Q: What does DFT (r2SCAN) give for VSn2La12NaO24 in R-3 (remark: the magnetic order is undecided)?
A: The maximum local magnetic moment is 1.59 Bohr magnetons, the saturation magnetization is 0.03 T and the magnetic energy difference ΔE = E_other − EFM (lowest-energy other order) is 0.0 meV per magnetic atom.

Task: estimate the DFT (r2SCAN) result for Al4Ni5As2 in P-3m1.
Answer: V/N 14.1 Å^3/atom

Task: estimate the r2SCAN, Reuss's bound at 300 K result for Al3Li in P6_3/mmc.
Answer: Reuss bulk modulus KR at 300 K (r2SCAN) 60.7 GPa

Task: estimate the DFT (r2SCAN) result for Ba5Ir2O12 in R-3m.
Answer: maximum local magnetic moment 0.72 Bohr magnetons, saturation magnetization 0.00 T and magnetic energy difference ΔE = E_other − EFM (lowest-energy other order) -8 meV per magnetic atom

Q: What does DFT (r2SCAN) give for RuTa3 in Fm-3m?
A: The bulk elastic modulus is 239 GPa.

Task: estimate the r2SCAN+rVV10 result for Er2SrSe4 in Pnma (remark: 4f levels left out).
Answer: theoretical E_gap 1.75 eV

Q: What does DFT (r2SCAN) give for Ta2Sc5N5 in I4/mmm?
A: The density ρ is 7.11 g cm⁻³, the decomposition energy ΔEd (compound minus competing phases) is 90 meV/atom, the atomization energy per atom is 6.73 eV/atom and the total density of states (TDOS) at EF is 0.37 per eV per atom.

Task: estimate the DFT (r2SCAN) result for the (021) surface of Sc2Ru3Ga in Cmmm.
Answer: γ_surf 2.01 J/m2

Q: What does r2SCAN+rVV10 give for MgSrTe2 in P-3m1?
A: The bulk elastic modulus is 43 GPa.

Q: What does DFT (r2SCAN) give for Mg8Hg4Ti8O11 in P-3m1?
A: The V/N is 12.4 Å^3/atom.

Q: What does r2SCAN+rVV10 give for the (10-14) surface of YScSb2 in R-3m?
A: The work function Φ is 4.22 eV.

Q: What does r2SCANh give for Rb31SrLaTi7O32 in P1?
A: The heat of formation is -2.19 eV/atom.